Calculated properties

With harmonic transition-state theory on r2SCAN+rVV10//rev-vdW-DF2, we obtain for the reaction Ti(CH3)2Cp2* → Ti(CH3)2(Cp)* + (Cp)* on Si-terminated C54-TiSi2(111) precovered with 3.9 N(CH3)2 per nm² (1.82 nm² cell) (remark: the same calculation in rev-vdW-DF2 missed its lab check on clean surfaces' barriers; the search may have missed a lower arrangement of the layer; a lower path may have been missed; only an estimate, as no saddle converged; may be too fast, as any rise to the separated fragments isn't counted) a log10 of the forward rate constant in s⁻¹ (200 °C) of -14.8, a log10 of the forward rate constant in s⁻¹ (300 °C) of -9.4, a log10 of the forward rate constant in s⁻¹ (400 °C) of -5.6 and a log10 of the reaction probability per collision from the gas (300 °C, if the layer doesn't block it) of -21.9.
With r2SCAN+rVV10, we obtain for the reaction H* + H* → H2(g) (recombinative desorption) at two top atoms that face each other across a trough (Al-H and As-H) on AlAs(110) slab, otherwise clean (1.36 nm² supercell) (remark: charges from the smooth valence density) a Bader charge of the reacting Al atom at the transition state of 1.99 e and a Bader charge of the reacting As atom at the transition state of -1.52 e.
Calculations on a 1T-PtSe2-monolayer-supported In6 cluster (lowest-energy structure lying parallel to the surface) with r2SCAN+rVV10 yield a shortest In-In distance within the cluster of 2.91 Å, a shortest distance to a surface Se atom of 2.84 Å, a net Bader charge on the cluster of 1.50 e, a net Hirshfeld spin moment on the cluster of 0.2 μB and an adhesion energy against the free cluster frozen in this shape (positive if bound) of 3.81 eV.
With ωB97M-V//ωB97X-D3(BJ), we obtain for gas-phase ligand exchange between ScBr3 and SiF4 to form ScBr2F and SiBrF3 (remark: not checked against measurements) a reaction enthalpy at 298 K of 41.2 kJ/mol, a Gibbs energy of reaction at 100 °C and 1 bar of 31.1 kJ/mol, a Gibbs energy of reaction at 200 °C and 1 bar of 28.0 kJ/mol, a Gibbs energy of reaction at 300 °C and 1 bar of 24.7 kJ/mol and a Gibbs energy of reaction at 400 °C and 1 bar of 21.4 kJ/mol.
With r2SCAN+rVV10, we obtain for the band of the bend of SiH bonded to three Mo (the higher in wavenumber of 2 such; one mode per cell) at the reacting site after the step SiH3(NiPr2) → SiH3* + NiPr2* on pristine Mo(110) (cell area 1.1 nm²) (remark: not checked against measurements; the product may have lower forms) an infrared intensity (per cell, field normal to the surface) of 0.1 km/mol.
With r2SCAN+rVV10, we obtain for a surface Ta atom (bonded to 3 N, and to Ru of the adsorbate; level with the adsorbate-free surface's top heavy atom; one of 3 alike) beside reacted RuO4 (split into Ru (on Ta) and 4 × O (on Ta)) on bare θ-TaN(0001), ending in Ta (adsorbed at an areal density of 1.12/nm²) (remark: the surface is metastable, as it has a lower form; other products may be lower) a shortest bond length Ta-N of 2.23 Å, a longest bond length Ta-N of 2.25 Å and a bond length Ta-Ru (to the adsorbate) of 2.49 Å.
Calculations on a suspended (101)-oriented film, 2 nm in thickness, of ZrAl3 [I4/mmm] (D0₂₃ structure, symmetric Al-terminated slab of 41 layers, cut 0.49 Å above the next Al atomic plane, T = 300 K, transport direction [010]) with RPBE on rescaled r2SCAN geometries (remark: not checked against measurements) yield a ballistic conductance per width of 9.26 G₀/nm, a ballistic conductance per cross-sectional area of 0.356 ×10¹⁵ S/m², a ratio to the bulk's ballistic conductance per area of 0.832 and a ratio to the bulk's conductivity (at the same constant relaxation time) of 0.452.
With r2SCAN meta-GGA, we obtain for an O atom (bonded to 2 In and 2 Zn; 3.65 Å from the defect) at interstitial H (charge +1; as a hydroxyl; nearest metals Zn at 2.3 Å, Zn at 2.4 Å, Zn at 2.6 Å, In at 2.8 Å and Zn at 3.0 Å) in a-InGaZnO (In:Ga:Zn = 5:1:3) (remark: not checked against measurements; a learned potential made the glass; without the cell's charged background, about 0.2 eV higher per unit of positive charge; with the core hole its sign may differ) an initial-state O 1s binding-energy shift (relative to its element's mean in the defect-free film) of -0.29 eV and an initial-state O 1s binding-energy shift (relative to the same atom without the defect) of 0.16 eV.
With r2SCAN meta-GGA, we obtain for a K atom occupying a Si lattice site in Si2CN4 [Aea2] a distance from the K atom to its nearest neighbour, N (charge -2) of 2.54 Å, a displacement of the K atom from the lattice site (charge -2) of 1.61 Å, a distance from the K atom to its nearest neighbour, N (charge -3) of 2.50 Å and a displacement of the K atom from the lattice site (charge -3) of 1.37 Å.
Calculations on the reaction Ru(cymene)(chd)* → Ru(cyclo[C(C(CH3)2)CHCHC(CH3)CHCH])(chd)* + H* on Ru(0001) precovered with 7.5 O per nm² (1.59 nm² cell, chd: 1,3-cyclohexadiene, cymene: p-cymene) with optB88-vdW//rev-vdW-DF2 (remark: the same calculation in rev-vdW-DF2 missed its lab check on clean surfaces' barriers; any barrier to entering the layer is left out) yield an energy of the transition state relative to the gas-phase reactant of -0.80 eV.
Calculations on gaseous Si(CF3)Cl (name: chloro(trifluoromethyl)silicon) with G0W0@ωB97X-D3(BJ)//ωB97X-D3(BJ) yield a binding energy of occupied level 1 (counted from the highest, with levels of like energy grouped) of 10.2 eV, a binding energy of occupied level 2 (counted from the highest, with levels of like energy grouped) of 12.9 eV, a binding energy of occupied level 3 (counted from the highest, with levels of like energy grouped) of 13.1 eV, a binding energy of occupied level 4 (counted from the highest, with levels of like energy grouped) of 13.4 eV, a binding energy of occupied level 5 (counted from the highest, with levels of like energy grouped) of 15.2 eV and a binding energy of occupied level 6 (counted from the highest, with levels of like energy grouped) of 15.8 eV.
Calculations on the etch step (*Si)SiCl3 → *SiCl + SiCl2(g) (SiCl2 leaving; once the site has reacted with 2 HCl) on Si0.5Ge0.5(100)-(2×1):Cl (one Cl per dimer atom) (at the Si whose 2.04 Å and 2.38 Å bonds rupture, initially bound to Cl at 2.04, 2.04 and 2.04 Å and to Si at 2.38 Å, lateral cell area 1.22 nm²) with r2SCAN+rVV10 (remark: includes the strain of a crowded layer; may include the relief of strain in an etched pit; one random arrangement of the alloy) yield a length of the new Si-Cl bond in the product of 2.08 Å.
Calculations on a Zr atom (bonded to 7 O at 1.98 to 2.39 Å; 2.9 Å from the defect's centre; 0.9 Å into the amorphous ZrO2 from the interface) at an O vacancy (charge +1; spin moment 1 μB; 2.8 Å into the amorphous ZrO2 from the interface) in a stack of amorphous ZrO2/amorphous SiO2 heterostructure with PBEsol ΔSCF on HSE06 geometries (remark: atoms' shifts narrowly missed their lab check; one small model of the interface; includes a wider rearrangement of the stack; atoms move off their sites) yield an initial-state part of the Zr 3d shift (relative to the same atom without the defect) of 0.19 eV and a final-state (screening) part of the Zr 3d shift (relative to the same atom without the defect) of -0.81 eV.
With r2SCAN ΔSCF on r2SCAN+rVV10 geometries, we obtain for an F atom (in ClF2; bonded to Cl, and to Hf of the surface) of reacted ClF3 (split into ClF2 (on Hf and O) and F (on Hf)) on hydroxylated monoclinic HfO2(001), with 7.6 bridging OH per nm² (coverage 0.95 per nm²) (remark: not checked against measurements; other products may be lower) a core-level F 1s binding-energy shift (relative to F bonded to Cl in gaseous ClF3, a mean over 3 such atoms) of -3.00 eV, an initial-state part of the F 1s shift (relative to F bonded to Cl in gaseous ClF3, a mean over 3 such atoms) of -1.20 eV and a final-state (screening) part of the F 1s shift (relative to F bonded to Cl in gaseous ClF3, a mean over 3 such atoms) of -1.80 eV.
With r2SCAN meta-GGA, we obtain for a single Ir interstitial in amorphous SiOₓ, x = 1.5 (net charge +1, Fermi energy at midgap, cell average over ground-state sites) (remark: not checked against measurements; the glass is a bond-switching model; the glass settled further in some cells) a solution energy (against bulk Ir) of 1.81 eV and a solution energy (against a free Ir atom) of -5.29 eV.
With r2SCAN+rVV10 on rev-vdW-DF2 geometries, we obtain for an ordered monolayer of the carboxylic acid C19H38O2 (R-COOH → RCOO* + H*, R = octadecyl, H* on a surface anion) on unmodified RuO2 (110) surface (2.55 molecules/nm², 1 per cell) (remark: not checked against measurements; r2SCAN+rVV10's magnetism here may be an artefact; without spin, though the layer may be magnetic) a reaction energy per molecule (from the uncoated surface and the gas, negative if favourable) of -4.31 eV.
Calculations on an O atom (of a hydroxyl; neighbours Ga at 1.88 Å (which has 5 O), Zn at 2.12 Å (4 O); H at 0.970 Å; 0.97 Å from the defect) at interstitial H (charge +1; as a hydroxyl; nearest metals Ga at 2.4 Å, Zn at 2.7 Å, Ga at 2.8 Å, Zn at 2.8 Å and Ga at 3.4 Å) in amorphous Ga-Zn oxide (Ga:Zn = 1:1) with LAK with a full core hole on r2SCAN geometries (remark: such values missed their lab check; a learned potential made the glass) yield a shift of the onset of the O K-edge absorption (relative to the same atom without the defect) of 1.81 eV and a shift of the centroid of the O K-edge absorption (relative to the same atom without the defect) of 0.60 eV.
Calculations on a Pt atom occupying a Ga lattice site in alpha-GaN (charge +2, spin 1/2, about Cs symmetry, nucleus: Ga with 4 N at 1.92 to 2.01 Å, 3.28 Å from the atom with the most spin, mean of 2 alike) with PBEsol on HSE06 geometries yield a quadrupole coupling eQVzz/h of ⁶⁹Ga of 22.5 MHz and a net spin on the atom (in its Voronoi cell) of 0.007 electrons.
With r2SCAN meta-GGA, we obtain for cleavage fracture on (10-10) planes in SiC [P6_3mc] (B4 structure, cut through a 1.77 Å interplanar gap, each side ending in Si and C atoms) (remark: on a k-mesh that may miss the band edges) a calculated band gap (at a rigid opening of 1.05 Å) of 0.82 eV, a calculated band gap (at a rigid opening of 1.4 Å) of 0.54 eV, a calculated band gap (at a rigid opening of 1.9 Å) of 0.59 eV, a calculated band gap (at a rigid opening of 2.6 Å) of 0.71 eV and a calculated band gap (at a rigid opening of 3.6 Å) of 0.67 eV.
Calculations on interstitial H (charge 0; spin moment 1 μB; 3.7 Å into the amorphous GeO2 from the interface; nearest its centre are H at 0.0 Å, O at 1.0 Å and O at 1.8 Å) in a stack of GeO2/Ge(001) stack with PBEsol on HSE06 geometries (remark: atoms' shifts narrowly missed their lab check; one small model of the interface; the H stays a proton, with its electrons on the stack's own atoms) yield an initial-state O 1s binding-energy shift caused by the defect (one atom 1.0 Å from the defect's centre) of 0.37 eV, an initial-state O 1s binding-energy shift caused by the defect (one atom 1.8 Å from the defect's centre) of 0.41 eV, an initial-state Ge 2p binding-energy shift caused by the defect (one atom 2.3 Å from the defect's centre) of 0.04 eV, an initial-state Ge 2p binding-energy shift caused by the defect (one atom 2.7 Å from the defect's centre) of 0.20 eV, an initial-state O 1s binding-energy shift caused by the defect (one atom 2.8 Å from the defect's centre, the lower in value of 2 sorts there) of 0.01 eV and an initial-state O 1s binding-energy shift caused by the defect (one atom 2.8 Å from the defect's centre, the higher in value of 2 sorts there) of 0.15 eV.
With r2SCAN+rVV10, we obtain for the polar Pca2₁ phase of HfO2 with 9.38 cat.% Y and 9.38 cat.% V (stress-free, one SQS (Hf26Y3V3O64), homogeneous switching, polar layers become spacers and spacers become polar) a mean travel of the anions relative to the cations of 0.471 Å and an effective charge of an anion over its travel of -1.97 e.
Calculations on the reactant complex of the gas-phase oxidative addition Mo(CH2CHCHCH2)2 + CH3CH2I → Mo(CH2CHCHCH2)2(C2H5)I (triplet) with ωB97X-D3(BJ) yield a C-I distance (bond that the reaction breaks) of 2.13 Å, a C-I Mayer bond order (bond that the reaction breaks) of 0.99, a Mo-C distance (bond that the reaction forms) of 3.88 Å, a Mo-C Mayer bond order (bond that the reaction forms) of 0.00, a Mo-I distance (bond that the reaction forms) of 2.71 Å and a Mo-I Mayer bond order (bond that the reaction forms) of 0.57.
With r2SCAN+rVV10, we obtain for CF2 adsorbed on fluorinated rutile GeO2(110), with 5.6 terminal F and 5.6 bridging F per nm² (coverage 0.93 per nm², intact) (remark: at best metastable, as a reacted form is lower in r2SCAN+rVV10) a deformation energy of the surface of 0.01 eV, a deformation energy of the adsorbate of 0.00 eV, an interaction energy of the deformed adsorbate and surface of -0.30 eV, a nonlocal dispersion term of the adsorption energy of -0.13 eV, a zero-point energy change on adsorption of 0.03 eV and a highest harmonic wavenumber of the adsorbate of 1220 cm-1.
With r2SCAN+rVV10//rev-vdW-DF2, we obtain for (CH3)3CNH2* on Rh(111) at an EtCp precoverage of 1.9 nm⁻² (surface cell area 1.57 nm²) (remark: the same calculation in rev-vdW-DF2 missed its lab check on clean surfaces; the slab's lower magnetic state isn't used; the clean surface's cell may differ in width) a change in adsorption energy from the clean surface (positive if weaker) of 0.39 eV.